compound	symmetry	case	theory	result
HgAlBr4	P-1	-	r2SCAN+rVV10	m*_DOS (electrons) 1.2 m_e; CB effective density of states at 300 K 3.5e+19 cm^-3; energy difference between the first and second conduction bands 2.26 eV; hole mass 3.0 m_e; valence band DOS mass 7.1 m_e; valence band effective density of states Nv at 300 K 4.7e+20 cm^-3
orthorhombic RbLuHgS₃	Cmcm	-	r2SCAN + SOC	r²SCAN bandgap including SOC 2.34 eV
GeNbS2	P63/mmc	-	DFT (r2SCAN)	V/N 20 Å³ per atom
triclinic Ca₂FeWO₆	P1	-	r2SCAN+U shifted to the HSE06 gap	calculated onset–gap separation (E_onset − E_gap) 0.17 eV; photon energy at which the direct absorption coefficient reaches 10 μm⁻¹ 2.50 eV; direct absorption coefficient at 589 nm 0.00 per μm; ideal PCE at 0.5 μm absorber thickness (direct transitions only) 13.1 %
orthorhombic Gd₂SnS₅	Pbam	155Gd Mössbauer parameters	DFT (r2SCAN)	δ(Gd) relative to the SmPd₃ source 0.60 mm/s; Gd quadrupole coupling constant 4.42 mm/s; Vzz(Gd) 10.0 ×10²¹ V/m²; Gd-site field-gradient asymmetry parameter 0.71
ErFe2Ge2	I4/mmm	-	DFT (r2SCAN)	Fermi-level density of states 0.31 per eV per atom
hexagonal Ba₂PdAuBi₂	P6̄m2	-	r2SCAN+rVV10	mean Ba Bader volume 28.6 Å³; mean Pd Bader volume 28.5 Å³; mean Au Bader volume 31.6 Å³; mean Bi Bader volume 37.0 Å³
monoclinic Rb₃Mg₂NpS₆	C2/m	237Np Mössbauer parameters	r2SCAN+rVV10	Np IS vs. NpAl₂ -21 mm/s